Calculations on a C atom (in C6H18N3Sn; bonded to 3 H and N; C-N 1.45 Å) of the adsorbed product of the step Sn(NMe2)4 → Sn(NMe2)3* + NMe2* on clean (-111) face of HfO2 in the monoclinic phase (adsorption density 0.76 nm⁻²) with HSE06 ΔSCF on r2SCAN+rVV10 geometries (remark: not checked against measurements; the product may have lower forms) yield a core-level C 1s binding-energy shift (relative to C bonded to 3 H and N in gaseous Sn(NMe2)4) of -0.28 eV.
With HSE06 ΔSCF on r2SCAN+rVV10 geometries, we obtain for a C atom (in C2H6NSi; bonded to 2 H, N and Si) of the adsorbed product of the step O-SiH(NMe2)2* → O-SiH(NMeCH2)* + HNMe2 (earlier: SiH(NMe2)3 binds at O-H and loses NMe2 as HNMe2) on am-SiO2 with a surface OH concentration of 4.1 per nm² (adsorption density 0.69 nm⁻²) (remark: not checked against measurements; one small patch, and a learned potential made the glass; the surface is metastable, as it has a lower form; the product may have lower forms) a core-level C 1s binding-energy shift (relative to C bonded to 3 H and N in gaseous SiH(NMe2)3) of -0.27 eV.
With PBEsol ΔSCF on r2SCAN+rVV10 geometries, we obtain for a C atom (in a molecule with no bond to the surface; bonded to 3 C and Ru; one of 2 alike) of intact adsorbed tricarbonyl(2,3-dimethylbutadiene)ruthenium on am-Al2O3 with a surface OH concentration of 7.2 per nm² (adsorption density 0.90 nm⁻²) (remark: not checked against measurements; one small patch, and a learned potential made the glass; the surface is metastable, as it has a lower form) a core-level C 1s binding-energy shift (relative to C bonded to 3 C and Ru in gaseous Ru(dmbd)(CO)3) of -0.53 eV.